First-principles data

* Eu on InAlAs2(110): r2SCAN meta-GGA γ_int -3.15 J/m2
* GaAs (110) contacted by Yb₃Si₅: r2SCAN meta-GGA γ_int 0.0833 J/m2
* BP (110) contacted by Ti: r2SCAN meta-GGA γ_int -0.204 J/m2
* Ti5Si3 on AlAs(001): r2SCAN meta-GGA γ_int 0.767 J/m2
* Mo3Ge on Ge(001): r2SCAN meta-GGA γ_int 1.11 J/m2
* Ge (111) contacted by TaSi₂: r2SCAN meta-GGA γ_int 2.02 J/m2
* InAlP₂ (110) contacted by Pb: r2SCAN meta-GGA γ_int 0.611 J/m2
* InP (110) contacted by MoSi₂: r2SCAN meta-GGA γ_int 1.72 J/m2
* CdS (0001̄) contacted by Yb: r2SCAN meta-GGA γ_int -5.04 J/m2
* Ge (111) contacted by Cu: r2SCAN meta-GGA γ_int 0.876 J/m2
* PtGe2 on InP(110): r2SCAN meta-GGA γ_int 0.615 J/m2
* Cd₂SeTe (110) contacted by Sb: r2SCAN meta-GGA γ_int 0.548 J/m2
* GaP (001) contacted by W: r2SCAN meta-GGA γ_int 1.91 J/m2
* CdTe (110) contacted by V: r2SCAN meta-GGA γ_int 0.766 J/m2
* Y3Si5 on Ge(110): r2SCAN meta-GGA γ_int -0.0262 J/m2
* Ga₂AsSb (001) contacted by Nb: r2SCAN meta-GGA γ_int 0.314 J/m2